* baddeleyite (ZrO2), La-vacancy pair (LaZr–VO), charge +2, spin 1/2, on the O site with 3 Zr at a mean 2.09 Å, about C1 symmetry, nucleus: Zr with 6 O at 1.98 to 2.15 Å, 2.15 Å from the atom with the most spin: DD-PBE0 on HSE06 geometries ⁹¹Zr quadrupole coupling constant C_Q 53.7 MHz, net spin within the atom's Voronoi cell -0.023 electrons
* ordered Hf0.5Zr0.5O2 (space group Pc), Ga-N pair (GaHf–NO), polar orthorhombic phase, Hf and Zr in alternate (001) planes, charge -1, spin 1/2, on the O site with 2 Hf and 1 Zr at a mean 2.11 Å, about C1 symmetry, nucleus: Zr with 6 O at 2.02 to 2.31 Å and 1 N at 2.25 Å, 2.25 Å from the atom with the most spin: PBEsol on HSE06 geometries (remark: this charge is never the stable one) ⁹¹Zr quadrupole coupling constant C_Q 23.2 MHz, net spin within the atom's Voronoi cell -0.004 electrons